DFT results

Calculations on an O atom (of a hydroxyl; neighbours Ga at 1.87 Å (which has 4 O), In at 2.19 Å (6 O), In at 2.60 Å (5 O); H at 0.993 Å; 0.99 Å from the defect) at interstitial H (charge +1; as a hydroxyl; nearest metals Ga at 2.3 Å, Ga at 2.6 Å, In at 2.7 Å, Ga at 2.9 Å and Ga at 3.1 Å) in amorphous InGaZnO4 of low density (4.75 g/cm³) (1 eV broadening, energy scale calibrated to ZnO's measured peak) with r2SCAN with half a core hole (remark: not checked against measurements; a learned potential made the glass; includes a lasting rearrangement of the glass) yield a peak cross-section of the O K-edge absorption (1st of 3 peaks) of 0.62 Mb, a peak cross-section of the O K-edge absorption (2nd of 3 peaks) of 0.93 Mb and a peak cross-section of the O K-edge absorption (3rd of 3 peaks) of 1.61 Mb. With r2SCAN with a full core hole, we obtain for an O atom (neighbours Zn at 1.93 Å (which has 5 O), Zn at 2.02 Å (4 O), Zn at 2.09 Å (5 O), In at 2.17 Å (6 O)) in amorphous In-Ga-Zn oxide (In:Ga:Zn = 2:1:3) (defect-free, quenched sample 4, 1 eV broadening, energy scale calibrated to ZnO's measured peak) (remark: not checked against measurements; a learned potential made the glass) a peak cross-section of the O K-edge absorption (1st of 2 peaks) of 1.13 Mb and a peak cross-section of the O K-edge absorption (2nd of 2 peaks) of 0.37 Mb. With r2SCAN with half a core hole, we obtain for an O atom (neighbours Ga at 1.83 Å (which has 4 O), Ga at 1.95 Å (5 O), Zn at 2.14 Å (4 O), Zn at 2.37 Å (5 O); 2.97 Å from the defect) at an O vacancy (charge +2; the missing O was bonded to 2 Ga and 1 Zn; nearest metals Zn at 2.8 Å, Ga at 2.9 Å, Ga at 3.0 Å, Zn at 3.0 Å and Ga at 3.3 Å) in amorphous Ga-Zn oxide (Ga:Zn = 1:2) (1 eV broadening, energy scale calibrated to ZnO's measured peak) (remark: not checked against measurements; a learned potential made the glass; includes a lasting rearrangement of the glass) a peak cross-section of the O K-edge absorption (1st of 3 peaks) of 1.34 Mb, a peak cross-section of the O K-edge absorption (2nd of 3 peaks) of 0.57 Mb and a peak cross-section of the O K-edge absorption (3rd of 3 peaks) of 0.60 Mb. With r2SCAN with half a core hole, we obtain for the mean spectrum of 8 random O atoms in a-InZnO (In:Zn = 1:2) (defect-free, quenched sample 2, 1 eV broadening, energy scale calibrated to ZnO's measured peak) (remark: not checked against measurements; a learned potential made the glass) a peak cross-section of the O K-edge absorption (1st of 2 peaks) of 0.95 Mb and a peak cross-section of the O K-edge absorption (2nd of 2 peaks) of 0.94 Mb. Calculations on an O atom (neighbours Ga at 1.84 Å (which has 4 O), Ga at 1.92 Å (4 O), Ga at 1.95 Å (4 O)) in Ga<sub>2</sub>O<sub>3</sub> with an amorphous structure (defect-free, quenched sample 7, rearranged to a lower form, 1 eV broadening, energy scale calibrated to ZnO's measured peak) with r2SCAN with a full core hole (remark: not checked against measurements; a learned potential made the glass) yield a peak cross-section of the O K-edge absorption (1st of 2 peaks) of 1.67 Mb and a peak cross-section of the O K-edge absorption (2nd of 2 peaks) of 0.50 Mb. With r2SCAN with a full core hole, we obtain for an O atom (neighbours Ga at 1.85 Å (which has 4 O), In at 2.12 Å (5 O), In at 2.14 Å (7 O)) in a-InGaO (In:Ga = 3:1) (defect-free, quenched sample 5, 1 eV broadening, energy scale calibrated to ZnO's measured peak) (remark: not checked against measurements; a learned potential made the glass) a peak cross-section of the O K-edge absorption (1st of 3 peaks) of 1.12 Mb, a peak cross-section of the O K-edge absorption (2nd of 3 peaks) of 0.73 Mb and a peak cross-section of the O K-edge absorption (3rd of 3 peaks) of 0.68 Mb. With LAK with a full core hole on r2SCAN geometries, we obtain for an O atom (neighbours Ga at 1.85 Å (which has 4 O), Ga at 1.87 Å (4 O), In at 2.28 Å (6 O); 2.49 Å from the defect) at an O vacancy (charge 0; the missing O was bonded to 2 Ga and 1 Zn; nearest metals Ga at 1.6 Å, Zn at 1.7 Å, Ga at 2.2 Å, Ga at 2.6 Å and In at 3.3 Å) in a-InGaZnO (In:Ga:Zn = 1:4:1) (1 eV broadening, energy scale calibrated to ZnO's measured peak) (remark: not checked against measurements; a learned potential made the glass) a peak cross-section of the O K-edge absorption (1st of 3 peaks) of 1.26 Mb, a peak cross-section of the O K-edge absorption (2nd of 3 peaks) of 0.57 Mb and a peak cross-section of the O K-edge absorption (3rd of 3 peaks) of 0.54 Mb. Calculations on an O atom (of a hydroxyl; neighbours In at 2.19 Å (which has 6 O), In at 2.22 Å (6 O), In at 2.25 Å (6 O); H at 1.012 Å; 1.01 Å from the defect) at interstitial H (charge +1; as a hydroxyl; nearest metals In at 2.6 Å, In at 2.7 Å, In at 2.8 Å, In at 2.9 Å and In at 3.0 Å) in amorphous In-Zn oxide (In:Zn = 2:1) (1 eV broadening, energy scale calibrated to ZnO's measured peak) with LAK with a full core hole on r2SCAN geometries (remark: not checked against measurements; a learned potential made the glass) yield a peak cross-section of the O K-edge absorption (1st of 2 peaks) of 0.75 Mb and a peak cross-section of the O K-edge absorption (2nd of 2 peaks) of 1.24 Mb. Calculations on an O atom (of a hydroxyl; neighbours Ga at 1.87 Å (which has 4 O), In at 2.16 Å (5 O); H at 1.006 Å; 1.01 Å from the defect) at interstitial H (charge +1; as a hydroxyl; nearest metals Ga at 2.5 Å, Zn at 2.6 Å, Ga at 2.7 Å, In at 2.7 Å and In at 2.8 Å) in a-InGaZnO (In:Ga:Zn = 1:1:2) (1 eV broadening, energy scale calibrated to ZnO's measured peak) with LAK with a full core hole on r2SCAN geometries (remark: not checked against measurements; a learned potential made the glass; includes a lasting rearrangement of the glass) yield a peak cross-section of the O K-edge absorption (1st of 2 peaks) of 0.79 Mb and a peak cross-section of the O K-edge absorption (2nd of 2 peaks) of 1.61 Mb. With r2SCAN with half a core hole, we obtain for an O atom (neighbours Ga at 1.85 Å (which has 4 O), Ga at 1.86 Å (4 O), In at 2.18 Å (6 O)) in a-InGaO (In:Ga = 1:5) (defect-free, quenched sample 6, 1 eV broadening, energy scale calibrated to ZnO's measured peak) (remark: not checked against measurements; a learned potential made the glass) a peak cross-section of the O K-edge absorption (1st of 2 peaks) of 1.09 Mb and a peak cross-section of the O K-edge absorption (2nd of 2 peaks) of 0.44 Mb. With LAK with a full core hole on r2SCAN geometries, we obtain for an O atom (neighbours In at 2.08 Å (which has 5 O), In at 2.12 Å (5 O), In at 2.15 Å (6 O); 3.88 Å from the defect) at an O vacancy (charge 0; the missing O was bonded to 3 In; nearest metals In at 1.6 Å, In at 1.7 Å, In at 2.0 Å and In at 3.8 Å) in amorphous In-Zn oxide (In:Zn = 5:1) (1 eV broadening, energy scale calibrated to ZnO's measured peak) (remark: not checked against measurements; a learned potential made the glass) a peak cross-section of the O K-edge absorption (1st of 4 peaks) of 0.58 Mb, a peak cross-section of the O K-edge absorption (2nd of 4 peaks) of 0.80 Mb, a peak cross-section of the O K-edge absorption (3rd of 4 peaks) of 0.73 Mb and a peak cross-section of the O K-edge absorption (4th of 4 peaks) of 0.45 Mb. With LAK with a full core hole on r2SCAN geometries, we obtain for an O atom (of a hydroxyl; neighbours In at 2.23 Å (which has 6 O), In at 2.26 Å (5 O); H at 0.971 Å; 0.97 Å from the defect) at interstitial H (charge +1; as a hydroxyl; nearest metals In at 2.6 Å, In at 2.6 Å, In at 2.8 Å, Ga at 2.8 Å and Ga at 3.0 Å) in a-InGaO (In:Ga = 2:1) (1 eV broadening, energy scale calibrated to ZnO's measured peak) (remark: not checked against measurements; a learned potential made the glass) a peak cross-section of the O K-edge absorption (1st of 3 peaks) of 1.38 Mb, a peak cross-section of the O K-edge absorption (2nd of 3 peaks) of 1.13 Mb and a peak cross-section of the O K-edge absorption (3rd of 3 peaks) of 0.38 Mb. Calculations on an O atom (neighbours Zn at 2.12 Å (which has 4 O), In at 2.15 Å (5 O), In at 2.15 Å (6 O), In at 2.18 Å (5 O)) in a-InGaZnO (In:Ga:Zn = 10:1:1) (defect-free, quenched sample 7, 1 eV broadening, energy scale calibrated to ZnO's measured peak) with r2SCAN with a full core hole (remark: not checked against measurements; a learned potential made the glass) yield a peak cross-section of the O K-edge absorption (1st of 3 peaks) of 1.10 Mb, a peak cross-section of the O K-edge absorption (2nd of 3 peaks) of 0.89 Mb and a peak cross-section of the O K-edge absorption (3rd of 3 peaks) of 0.45 Mb. With LAK with a full core hole on r2SCAN geometries, we obtain for an O atom (neighbours Ga at 1.86 Å (which has 4 O), Zn at 2.15 Å (5 O), In at 2.19 Å (5 O), In at 2.23 Å (6 O); 3.33 Å from the defect) at an O vacancy (charge 0; the missing O was bonded to 2 In and 2 Ga; nearest metals Ga at 1.7 Å, In at 1.9 Å, Ga at 2.6 Å, In at 2.7 Å and Ga at 3.6 Å) in a-InGaZnO (In:Ga:Zn = 2:3:1) (1 eV broadening, energy scale calibrated to ZnO's measured peak) (remark: not checked against measurements; a learned potential made the glass) a peak cross-section of the O K-edge absorption (1st of 4 peaks) of 0.94 Mb, a peak cross-section of the O K-edge absorption (2nd of 4 peaks) of 0.93 Mb, a peak cross-section of the O K-edge absorption (3rd of 4 peaks) of 0.60 Mb and a peak cross-section of the O K-edge absorption (4th of 4 peaks) of 0.40 Mb. Calculations on an O atom (neighbours Ga at 1.84 Å (which has 4 O), Zn at 1.84 Å (3 O), Ga at 1.87 Å (4 O); 3.2 Å from the defect) at an O vacancy (charge +2; the missing O was bonded to 2 Ga and 1 Zn; nearest metals Ga at 1.8 Å, Zn at 1.9 Å, Ga at 2.7 Å, In at 3.1 Å and Zn at 3.1 Å) in amorphous In-Ga-Zn oxide (In:Ga:Zn = 1:3:6) (1 eV broadening, energy scale calibrated to ZnO's measured peak) with LAK with a full core hole on r2SCAN geometries (remark: not checked against measurements; a learned potential made the glass) yield a peak cross-section of the O K-edge absorption (1st of 3 peaks) of 0.95 Mb, a peak cross-section of the O K-edge absorption (2nd of 3 peaks) of 0.91 Mb and a peak cross-section of the O K-edge absorption (3rd of 3 peaks) of 0.49 Mb. Calculations on an O atom (neighbours Zn at 1.91 Å (which has 3 O), Zn at 1.98 Å (4 O), Zn at 2.10 Å (4 O), In at 2.36 Å (5 O); 2.61 Å from the defect) at an O vacancy (charge 0; the missing O was bonded to 2 In and 2 Zn; nearest metals Zn at 1.8 Å, In at 2.2 Å, In at 2.2 Å, Zn at 2.4 Å and Zn at 3.1 Å) in a-InZnO (In:Zn = 1:3) (1 eV broadening, energy scale calibrated to ZnO's measured peak) with LAK with a full core hole on r2SCAN geometries (remark: not checked against measurements; a learned potential made the glass; it may ionize in a larger cell) yield a peak cross-section of the O K-edge absorption (1st of 3 peaks) of 0.87 Mb, a peak cross-section of the O K-edge absorption (2nd of 3 peaks) of 0.89 Mb and a peak cross-section of the O K-edge absorption (3rd of 3 peaks) of 0.56 Mb. With r2SCAN with a full core hole, we obtain for an O atom (neighbours Ga at 1.81 Å (which has 4 O), Zn at 1.95 Å (4 O), In at 2.04 Å (5 O)) in a-InGaZnO (In:Ga:Zn = 2:1:1) (defect-free, quenched sample 5, 1 eV broadening, energy scale calibrated to ZnO's measured peak) (remark: not checked against measurements; a learned potential made the glass) a peak cross-section of the O K-edge absorption (1st of 4 peaks) of 0.82 Mb, a peak cross-section of the O K-edge absorption (2nd of 4 peaks) of 0.91 Mb, a peak cross-section of the O K-edge absorption (3rd of 4 peaks) of 0.75 Mb and a peak cross-section of the O K-edge absorption (4th of 4 peaks) of 0.57 Mb. With r2SCAN with half a core hole, we obtain for the mean spectrum of 8 random O atoms in amorphous In-Zn oxide (In:Zn = 1:5) (defect-free, quenched sample 3, 1 eV broadening, energy scale calibrated to ZnO's measured peak) (remark: not checked against measurements; a learned potential made the glass) a peak cross-section of the O K-edge absorption (1st of 2 peaks) of 0.90 Mb and a peak cross-section of the O K-edge absorption (2nd of 2 peaks) of 1.01 Mb. With r2SCAN with half a core hole, we obtain for an O atom (neighbours Ga at 1.88 Å (which has 5 O), In at 2.08 Å (6 O), In at 2.22 Å (6 O)) in a-InGaZnO (In:Ga:Zn = 4:2:3) (defect-free, quenched sample 5, 1 eV broadening, energy scale calibrated to ZnO's measured peak) (remark: not checked against measurements; a learned potential made the glass) a peak cross-section of the O K-edge absorption (1st of 2 peaks) of 0.87 Mb and a peak cross-section of the O K-edge absorption (2nd of 2 peaks) of 1.39 Mb. With LAK with a full core hole on r2SCAN geometries, we obtain for an O atom (neighbours In at 2.12 Å (which has 4 O), In at 2.13 Å (4 O), In at 2.28 Å (6 O), In at 2.40 Å (6 O); 2.31 Å from the defect) at an O vacancy (charge +2; the missing O was bonded to 2 In and 2 Zn; nearest metals Zn at 2.1 Å, In at 2.2 Å, In at 2.4 Å, Zn at 3.1 Å and In at 3.8 Å) in a-InGaZnO (In:Ga:Zn = 3:1:1) (1 eV broadening, energy scale calibrated to ZnO's measured peak) (remark: not checked against measurements; a learned potential made the glass) a peak cross-section of the O K-edge absorption (1st of 2 peaks) of 1.07 Mb and a peak cross-section of the O K-edge absorption (2nd of 2 peaks) of 0.68 Mb. Calculations on an O atom (neighbours Ga at 1.91 Å (which has 4 O), Ga at 1.91 Å (5 O), In at 2.12 Å (6 O), In at 2.58 Å (6 O)) in a-InGaO (In:Ga = 1:2) (defect-free, quenched sample 4, 1 eV broadening, energy scale calibrated to ZnO's measured peak) with LAK with a full core hole on r2SCAN geometries (remark: not checked against measurements; a learned potential made the glass) yield a peak cross-section of the O K-edge absorption (1st of 3 peaks) of 1.04 Mb, a peak cross-section of the O K-edge absorption (2nd of 3 peaks) of 0.95 Mb and a peak cross-section of the O K-edge absorption (3rd of 3 peaks) of 0.80 Mb. Calculations on an O atom (neighbours Ga at 1.83 Å (which has 4 O), Ga at 1.84 Å (4 O), Zn at 2.02 Å (4 O)) in a-GaZnO (Ga:Zn = 2:1) (defect-free, quenched sample 7, 1 eV broadening, energy scale calibrated to ZnO's measured peak) with r2SCAN with half a core hole (remark: not checked against measurements; a learned potential made the glass) yield a peak cross-section of the O K-edge absorption (the only peak) of 1.35 Mb. Calculations on an O atom (neighbours Ga at 1.83 Å (which has 4 O), Zn at 1.94 Å (4 O), Zn at 2.01 Å (5 O); 1.5 Å from the defect) at an O vacancy (charge +2; the missing O was bonded to 4 Zn; nearest metals Zn at 1.8 Å, Zn at 2.1 Å, Zn at 2.4 Å, Zn at 2.5 Å and Ga at 3.0 Å) in amorphous Ga-Zn oxide (Ga:Zn = 1:1) (1 eV broadening, energy scale calibrated to ZnO's measured peak) with r2SCAN with a full core hole (remark: not checked against measurements; a learned potential made the glass) yield a peak cross-section of the O K-edge absorption (1st of 4 peaks) of 0.95 Mb, a peak cross-section of the O K-edge absorption (2nd of 4 peaks) of 0.99 Mb, a peak cross-section of the O K-edge absorption (3rd of 4 peaks) of 0.49 Mb and a peak cross-section of the O K-edge absorption (4th of 4 peaks) of 0.49 Mb. With LAK with a full core hole on r2SCAN geometries, we obtain for an O atom (neighbours In at 2.19 Å (which has 5 O), In at 2.25 Å (5 O), In at 2.29 Å (5 O), In at 2.32 Å (6 O); 1.68 Å from the defect) at an O vacancy (charge +2; the missing O was bonded to 4 In; nearest metals In at 2.0 Å, In at 2.3 Å, In at 2.5 Å, In at 2.6 Å and In at 3.1 Å) in a-InGaZnO (In:Ga:Zn = 4:1:1) (1 eV broadening, energy scale calibrated to ZnO's measured peak) (remark: not checked against measurements; a learned potential made the glass; includes a lasting rearrangement of the glass) a peak cross-section of the O K-edge absorption (1st of 3 peaks) of 1.20 Mb, a peak cross-section of the O K-edge absorption (2nd of 3 peaks) of 0.66 Mb and a peak cross-section of the O K-edge absorption (3rd of 3 peaks) of 0.44 Mb. Calculations on an O atom (neighbours Ga at 1.82 Å (which has 4 O), Zn at 1.94 Å (5 O), Ga at 1.97 Å (5 O)) in amorphous In-Ga-Zn oxide (In:Ga:Zn = 1:3:2) (defect-free, quenched sample 5, 1 eV broadening, energy scale calibrated to ZnO's measured peak) with r2SCAN with a full core hole (remark: not checked against measurements; a learned potential made the glass) yield a peak cross-section of the O K-edge absorption (1st of 3 peaks) of 1.29 Mb, a peak cross-section of the O K-edge absorption (2nd of 3 peaks) of 0.65 Mb and a peak cross-section of the O K-edge absorption (3rd of 3 peaks) of 0.45 Mb. Calculations on an O atom (neighbours Zn at 1.93 Å (which has 4 O), Zn at 1.97 Å (4 O), In at 2.11 Å (6 O), Zn at 2.11 Å (4 O)) in a-InZnO (In:Zn = 1:1) (defect-free, quenched sample 5, 1 eV broadening, energy scale calibrated to ZnO's measured peak) with r2SCAN with half a core hole (remark: not checked against measurements; a learned potential made the glass) yield a peak cross-section of the O K-edge absorption (1st of 2 peaks) of 1.10 Mb and a peak cross-section of the O K-edge absorption (2nd of 2 peaks) of 1.03 Mb. With r2SCAN with half a core hole, we obtain for an O atom (neighbours Ga at 1.85 Å (which has 4 O), Zn at 2.04 Å (4 O), In at 2.07 Å (5 O); 1.38 Å from the defect) at an O vacancy (charge +2; the missing O was bonded to 2 In and 1 Ga; nearest metals Ga at 2.0 Å, In at 2.4 Å, In at 2.4 Å, Zn at 3.1 Å and Ga at 3.3 Å) in amorphous In-Ga-Zn oxide (In:Ga:Zn = 2:1:2) (1 eV broadening, energy scale calibrated to ZnO's measured peak) (remark: not checked against measurements; a learned potential made the glass) a peak cross-section of the O K-edge absorption (1st of 4 peaks) of 0.87 Mb, a peak cross-section of the O K-edge absorption (2nd of 4 peaks) of 1.03 Mb, a peak cross-section of the O K-edge absorption (3rd of 4 peaks) of 0.61 Mb and a peak cross-section of the O K-edge absorption (4th of 4 peaks) of 0.72 Mb.